Calculated properties

[PET-OMAD-S (machine-learned potential)] (111)-oriented bcc vanadium metal surface, 7.7 Å film: specific surface energy = 2.8 J/m² [experiment: V (bcc, Im-3m): mean surface energy = 2.5 J/m²]
[PET-MAD-S 1.6 (machine-learned potential)] (11-20)-oriented Ba2AuCuAs2 surface [P-6m2], 4.4 Å film: specific surface energy = 0.6 J/m²
[WC] (001)-oriented ordered Rb0.5Li0.5Br surface [P4/nmm], 9.6 Å film (remark: doubtful: it includes the strain energy of another functional's geometry): specific surface energy = 0.1 J/m²
[OFR2] (101)-oriented Cr8Rh surface [I4/mmm], 8.1 Å film (remark: doubtful: it includes the strain energy of another functional's geometry): specific surface energy = 3.3 J/m²
[r2SCAN+rVV10] Ni6BSn2 [Fm-3m], (111) surface, 17.4 Å film: specific surface energy = 1.6 J/m²
[PET-OMAD-S (machine-learned potential)] (100)-oriented SrAs surface [Immm], 9.1 Å film: specific surface energy = 0.6 J/m²
[HISS] (010)-oriented ScZr2Au6 surface [C2/m], 23.0 Å film (remark: doubtful: it includes the strain energy of another functional's geometry): specific surface energy = 1.1 J/m²
[vdW-DF] (001)-oriented Au8InSn2 surface [C2/m], 6.4 Å film (remark: doubtful: it includes the strain energy of another functional's geometry): specific surface energy = 0.6 J/m²
[DFT-PBEsol] (100)-oriented BaFeSi3 surface [I4mm], 6.4 Å film: specific surface energy = 1.0 J/m²
[DFT-r2SCAN] (11-20)-oriented CaHgO2 surface [P63/mmc], 7.1 Å film: specific surface energy = 0.7 J/m²
[DFT-PBEsol] (10-11)-oriented tricopper germanide surface [P63/mmc], 12.2 Å film: specific surface energy = 1.4 J/m²
[DFT-r2SCAN] (10-10)-oriented MgRh3In2 surface [P-3m1], 11.6 Å film: specific surface energy = 1.9 J/m²
[DFT-HSE06] (100)-oriented LaIrRhSb2 surface [P4/nmm], 9.1 Å film (remark: doubtful: it includes the strain energy of another functional's geometry): specific surface energy = 1.0 J/m²
[DFT-r2SCAN] (010)-oriented cesium vanadium trioxide surface [Pbcm], 12.1 Å film: specific surface energy = 0.2 J/m²
[DFT-PBEsol] (010)-oriented Ca2PtP surface [Amm2], 6.4 Å film: specific surface energy = 1.0 J/m²
[DFT-PBEsol] WMn2Ga [P4/mmm], (110) surface, 8.4 Å film: specific surface energy = 2.4 J/m²